| crystal | space group | case | method | remark | formation energy [eV] |
|---|---|---|---|---|---|
| Nb3Zr3C2N4 | P4mm, #99 | neutral vacancy on the Zr sublattice (VZr) (site 3 of 3), 48-atom supercell, elemental reference states | SevenNet-0 (machine-learned potential) | - | 3.62 |
| RuMoWV | F-43m, #216 | neutral vacancy on the Mo sublattice (v_Mo), 32-atom supercell, elemental reference states | mBEEF | doubtful: it includes the strain energy of another functional's geometry | 2.52 |
| Au6Si | P4/mmm | neutral N interstitial, 28-atom cell, Si-rich | DFT-r2SCAN | doubtful | 2.09 |
| Zn4Mg8Sr | I4/mmm, #139 | neutral vacancy on the Sr sublattice (VSr), 52-atom supercell, elemental reference states | vdW-DF2 | doubtful: it includes the strain energy of another functional's geometry | 1.41 |
| LiAlSi | F-43m | neutral Si-on-Al antisite, 48-atom cell, from the pure elements | DFT-r2SCAN | - | 1.36 |
| GaAl5P3Sb3 | Pmm2 | neutral Ga-on-P antisite (site 2 of 2), 24-atom cell, from the pure elements | SCAN | doubtful: it includes the strain energy of another functional's geometry | 3.04 |
| GaPt9Mg2 | P4/mmm, #123 | neutral vacancy on the Pt sublattice (VPt) (site 1 of 4), 24-atom supercell, elemental reference states | DFT-r2SCAN | - | 1.22 |
| Sc3Ga | Pm-3m | neutral Ga vacancy, 32-atom cell, Sc-rich | DFT-HSE06 | doubtful: it includes the strain energy of another functional's geometry | 2.69 |
| Fe2YO4 | C2/m, #12 | neutral vacancy on the Y sublattice (VY), 28-atom supercell, elemental reference states | DFT-PBEsol | - | 7.52 |
| TiHfN2 | P63/mmc, #194 | neutral Ti on the Hf site (TiHf), 32-atom supercell, elemental reference states | MS1 | doubtful: it includes the strain energy of another functional's geometry | 0.18 |
| AlRh3La2Si4 | P-4m2, #115 | neutral vacancy on the Rh sublattice (VRh) (5-fold site), 30-atom supercell, elemental reference states | PET-MAD-S 1.6 (machine-learned potential) | - | 1.92 |
| Ag7Cr | Fm-3m, #225 | neutral Ag on the Cr site (AgCr), Cr-rich environment, 32 atoms per supercell | r²SCAN+rVV10 | doubtful: it includes the strain energy of another functional's geometry | -0.88 |
| W2RuPt | I4/mmm | neutral Pt vacancy, 32-atom cell, from the pure elements | OFR2 | doubtful: it includes the strain energy of another functional's geometry | 4.34 |
| Ni2RuW | P4/mmm, #123 | neutral interstitial H atom (H_i), 32-atom supercell, elemental reference states | PET-OMat-S (machine-learned potential) | - | 0.15 |
| Zn3Cd2S3Se2 | Cm, #8 | neutral vacancy on the S sublattice (VS) (next to 1 Cd and 3 Zn), 30-atom supercell, elemental reference states | DFT-HSE06 | - | 3.38 |
| GaIn3As4 | R3m, #160 | neutral interstitial F atom (F_i), 48-atom supercell, elemental reference states | r²SCAN+SOC | doubtful: it includes the strain energy of another functional's geometry | -2.37 |